Calculated properties

Formula	Symmetry	Theory	Result
KCdCrF6	P-31c	r2SCAN+U	number of electrons in occupied 3p states per K atom 6.0; DOS-weighted average of E − E_VBM over occupied K 3p states -10.90 eV; number of electrons in occupied 4d states per Cd atom 10; DOS-weighted average of E − E_VBM over occupied Cd 4d states -6.40 eV; number of electrons in occupied 3d states per Cr atom 3.8; DOS-weighted average of E − E_VBM over occupied Cr 3d states -1.89 eV
Ba2Au7In	P-4m2	DFT-r2SCAN	number of electrons in occupied 5p states per Ba atom 6.0; DOS-weighted average of E − EF over occupied Ba 5p states -13.71 eV; number of electrons in occupied 5d states per Au atom 9.8; DOS-weighted average of E − EF over occupied Au 5d states -4.28 eV; number of electrons in occupied 5s states per In atom 1.6; DOS-weighted average of E − EF over occupied In 5s states -5.25 eV
Y6N3SeS2	C2/m, no. 12	DFT-r2SCAN	number of electrons in occupied 4d states per Y atom 1.7; DOS-weighted average of E − EF over occupied Y 4d states -3.54 eV; number of electrons in occupied 2p states per N atom 4.2; DOS-weighted average of E − EF over occupied N 2p states -3.85 eV; number of electrons in occupied 4p states per Se atom 4.6; DOS-weighted average of E − EF over occupied Se 4p states -4.67 eV
Y4Cu3In	Pmm2, no. 25	DFT-r2SCAN	number of electrons in occupied 4d states per Y atom 2.1; DOS-weighted average of E − EF over occupied Y 4d states -1.70 eV; number of electrons in occupied 3d states per Cu atom 9.7; DOS-weighted average of E − EF over occupied Cu 3d states -3.21 eV; number of electrons in occupied 5s states per In atom 1.2; DOS-weighted average of E − EF over occupied In 5s states -5.80 eV
ZrTi2Al	P4/mmm, no. 123	DFT-r2SCAN	number of electrons in occupied 4d states per Zr atom 3.4; DOS-weighted average of E − EF over occupied Zr 4d states -1.76 eV; number of electrons in occupied 3d states per Ti atom 2.8; DOS-weighted average of E − EF over occupied Ti 3d states -1.46 eV; number of electrons in occupied 3p states per Al atom 2.5; DOS-weighted average of E − EF over occupied Al 3p states -2.49 eV
Nb2CoAu	P4/mmm, no. 123	DFT-r2SCAN	number of electrons in occupied 4d states per Nb atom 4.4; DOS-weighted average of E − EF over occupied Nb 4d states -2.23 eV; number of electrons in occupied 3d states per Co atom 7.7; DOS-weighted average of E − EF over occupied Co 3d states -2.53 eV; number of electrons in occupied 5d states per Au atom 9.5; DOS-weighted average of E − EF over occupied Au 5d states -5.19 eV
Cs5Re2N6	C2/c, no. 15	r2SCAN+rVV10	number of electrons in occupied 5p states per Cs atom 5.9; DOS-weighted average of E − E_VBM over occupied Cs 5p states -8.85 eV; number of electrons in occupied 5d states per Re atom 4.5; DOS-weighted average of E − E_VBM over occupied Re 5d states -4.09 eV; number of electrons in occupied 2p states per N atom 4.2; DOS-weighted average of E − E_VBM over occupied N 2p states -2.43 eV
Cs3PmEr2S6	C2/m	r2SCAN+rVV10	number of electrons in occupied 5p states per Cs atom 5.9; DOS-weighted average of E − E_VBM over occupied Cs 5p states -7.99 eV; number of electrons in occupied 5d states per Pm atom 1.8; number of electrons in occupied 5d states per Er atom 1.8; number of electrons in occupied 3p states per S atom 4.9; DOS-weighted average of E − E_VBM over occupied S 3p states -1.37 eV
MnNiIrAl	F-43m, no. 216	DFT-r2SCAN	number of electrons in occupied 3d states per Mn atom 5.6; DOS-weighted average of E − EF over occupied Mn 3d states -3.02 eV; number of electrons in occupied 3d states per Ni atom 8.8; DOS-weighted average of E − EF over occupied Ni 3d states -2.85 eV; number of electrons in occupied 5d states per Ir atom 8.2; DOS-weighted average of E − EF over occupied Ir 5d states -3.54 eV
TiRuRhPt	Pmmm, no. 47	DFT-r2SCAN	number of electrons in occupied 3d states per Ti atom 2.8; DOS-weighted average of E − EF over occupied Ti 3d states -2.38 eV; number of electrons in occupied 4d states per Ru atom 7.3; DOS-weighted average of E − EF over occupied Ru 4d states -2.42 eV; number of electrons in occupied 4d states per Rh atom 8.2; DOS-weighted average of E − EF over occupied Rh 4d states -2.91 eV
CaHfZrIr2	I-4m2	DFT-r2SCAN	number of electrons in occupied 5d states per Hf atom 3.0; DOS-weighted average of E − EF over occupied Hf 5d states -2.45 eV; number of electrons in occupied 4d states per Zr atom 3.1; DOS-weighted average of E − EF over occupied Zr 4d states -2.50 eV; number of electrons in occupied 5d states per Ir atom 8.1; DOS-weighted average of E − EF over occupied Ir 5d states -3.03 eV
BaAg2SnGe	I4mm, no. 107	DFT-r2SCAN	number of electrons in occupied 5p states per Ba atom 6.0; DOS-weighted average of E − EF over occupied Ba 5p states -13.50 eV; number of electrons in occupied 4d states per Ag atom 9.8; DOS-weighted average of E − EF over occupied Ag 4d states -4.88 eV; number of electrons in occupied 5s states per Sn atom 1.6; DOS-weighted average of E − EF over occupied Sn 5s states -7.29 eV
Sr2Au4Zn5	Fmmm, no. 69	DFT-r2SCAN	number of electrons in occupied 5d states per Au atom 9.8; DOS-weighted average of E − EF over occupied Au 5d states -4.87 eV; number of electrons in occupied 3d states per Zn atom 10; DOS-weighted average of E − EF over occupied Zn 3d states -7.59 eV
Zr6ZnIn	P4/mmm, no. 123	DFT-r2SCAN	number of electrons in occupied 4d states per Zr atom 3.2; DOS-weighted average of E − EF over occupied Zr 4d states -1.37 eV; number of electrons in occupied 3d states per Zn atom 9.9; DOS-weighted average of E − EF over occupied Zn 3d states -6.78 eV; number of electrons in occupied 5s states per In atom 1.1; DOS-weighted average of E − EF over occupied In 5s states -6.25 eV
TlBiF4	P2_1/m, no. 11	DFT-r2SCAN	number of electrons in occupied 6p states per Bi atom 1.0; DOS-weighted average of E − E_VBM over occupied Bi 6p states -4.31 eV; number of electrons in occupied 2p states per F atom 5.6; DOS-weighted average of E − E_VBM over occupied F 2p states -2.94 eV
Ba5LaSi6	Pnma, no. 62	DFT-r2SCAN	number of electrons in occupied 3p states per Si atom 3.4; DOS-weighted average of E − EF over occupied Si 3p states -2.44 eV
YRh4Ag	F-43m, no. 216	DFT-r2SCAN	number of electrons in occupied 4d states per Y atom 2.0; DOS-weighted average of E − EF over occupied Y 4d states -2.39 eV; number of electrons in occupied 4d states per Rh atom 8.3; DOS-weighted average of E − EF over occupied Rh 4d states -2.33 eV; number of electrons in occupied 4d states per Ag atom 9.8; DOS-weighted average of E − EF over occupied Ag 4d states -4.21 eV
Hg2(HF2)F3	Cmcm	DFT-r2SCAN	number of electrons in occupied 5d states per Hg atom 9.9; DOS-weighted average of E − E_VBM over occupied Hg 5d states -4.02 eV; number of electrons in occupied 1s states per H atom 0.2; DOS-weighted average of E − E_VBM over occupied H 1s states -7.37 eV; number of electrons in occupied 2p states per F atom 5.7; DOS-weighted average of E − E_VBM over occupied F 2p states -2.85 eV
CaMg9Au2	I4_1/amd, no. 141	DFT-r2SCAN	number of electrons in occupied 5d states per Au atom 9.8; DOS-weighted average of E − EF over occupied Au 5d states -5.03 eV
Y4SiAsTe2	P2/m	r2SCAN+rVV10	number of electrons in occupied 4d states per Y atom 2.0; number of electrons in occupied 3p states per Si atom 3.3; DOS-weighted average of E − EF over occupied Si 3p states -1.89 eV; number of electrons in occupied 4s states per As atom 1.5; DOS-weighted average of E − EF over occupied As 4s states -11.22 eV; number of electrons in occupied 4p states per As atom 4.0
Fe3Al9Si	P6_3/mmc, no. 194	DFT-r2SCAN	number of electrons in occupied 3d states per Fe atom 7.1; DOS-weighted average of E − EF over occupied Fe 3d states -2.22 eV; number of electrons in occupied 3p states per Al atom 2.2; DOS-weighted average of E − EF over occupied Al 3p states -4.59 eV; number of electrons in occupied 3p states per Si atom 3.0; DOS-weighted average of E − EF over occupied Si 3p states -5.07 eV
MnTi(PO4)2	R3, no. 146	r2SCAN+U	number of electrons in occupied 3d states per Mn atom 5.1; DOS-weighted average of E − E_VBM over occupied Mn 3d states -2.89 eV; number of electrons in occupied 3d states per Ti atom 1.9; DOS-weighted average of E − E_VBM over occupied Ti 3d states -5.84 eV; number of electrons in occupied 3p states per P atom 1.0; DOS-weighted average of E − E_VBM over occupied P 3p states -6.99 eV
calcium fluoride	P4_2/mnm, no. 136	DFT-r2SCAN	number of electrons in occupied 2p states per F atom 5.8; DOS-weighted average of E − E_VBM over occupied F 2p states -0.86 eV
YMgRh4Al2	P4/mmm, no. 123	DFT-r2SCAN	number of electrons in occupied 4d states per Y atom 2.2; DOS-weighted average of E − EF over occupied Y 4d states -3.12 eV; number of electrons in occupied 4d states per Rh atom 8.5; DOS-weighted average of E − EF over occupied Rh 4d states -2.46 eV; number of electrons in occupied 3p states per Al atom 2.1; DOS-weighted average of E − EF over occupied Al 3p states -3.32 eV
Ca2Pd6BiSb	C2/m, no. 12	DFT-r2SCAN	number of electrons in occupied 5s states per Sb atom 1.6; DOS-weighted average of E − EF over occupied Sb 5s states -10.20 eV; number of electrons in occupied 5p states per Sb atom 3.6; DOS-weighted average of E − EF over occupied Sb 5p states -3.74 eV
NaTl2InCl4	P2/m, no. 10	r2SCAN+rVV10	number of electrons in occupied 3p states per Cl atom 5.5; DOS-weighted average of E − E_VBM over occupied Cl 3p states -3.43 eV
tetragonal yttrium niobate	-	DFT-r2SCAN	number of electrons in occupied 4d states per Y atom 1.1; DOS-weighted average of E − E_VBM over occupied Y 4d states -2.85 eV; number of electrons in occupied 4d states per Nb atom 2.6; DOS-weighted average of E − E_VBM over occupied Nb 4d states -3.36 eV; number of electrons in occupied 2p states per O atom 4.9; DOS-weighted average of E − E_VBM over occupied O 2p states -2.10 eV
Ta2Ru3Ga	Cmmm	DFT-r2SCAN	number of electrons in occupied 5d states per Ta atom 3.7; DOS-weighted average of E − EF over occupied Ta 5d states -4.03 eV; number of electrons in occupied 4d states per Ru atom 7.3; DOS-weighted average of E − EF over occupied Ru 4d states -3.63 eV; number of electrons in occupied 4s states per Ga atom 1.0; DOS-weighted average of E − EF over occupied Ga 4s states -8.32 eV
Ca2Au3ZnSn4	P-4m2, no. 115	DFT-r2SCAN	number of electrons in occupied 5d states per Au atom 9.7; DOS-weighted average of E − EF over occupied Au 5d states -5.10 eV; number of electrons in occupied 3d states per Zn atom 10; DOS-weighted average of E − EF over occupied Zn 3d states -7.59 eV; number of electrons in occupied 5s states per Sn atom 1.6; DOS-weighted average of E − EF over occupied Sn 5s states -7.56 eV
Cu2NbV3(PO4)6	P1, no. 1	r2SCAN+U	number of electrons in occupied 3p states per P atom 1.0; DOS-weighted average of E − E_VBM over occupied P 3p states -7.00 eV; number of electrons in occupied 2p states per O atom 5.0; DOS-weighted average of E − E_VBM over occupied O 2p states -4.83 eV
Pd4InSi	Pnma	DFT-r2SCAN	number of electrons in occupied 4d states per Pd atom 9.3; DOS-weighted average of E − EF over occupied Pd 4d states -3.12 eV; number of electrons in occupied 5s states per In atom 1.1; DOS-weighted average of E − EF over occupied In 5s states -6.07 eV; number of electrons in occupied 5p states per In atom 2.0; DOS-weighted average of E − EF over occupied In 5p states -3.17 eV
Rb2NaYbF6	R-3	DFT-r2SCAN	number of electrons in occupied 4p states per Rb atom 5.9; DOS-weighted average of E − E_VBM over occupied Rb 4p states -8.97 eV; number of electrons in occupied 5d states per Yb atom 1.1; DOS-weighted average of E − E_VBM over occupied Yb 5d states -3.54 eV; number of electrons in occupied 4f states per Yb atom 13; DOS-weighted average of E − E_VBM over occupied Yb 4f states -1.08 eV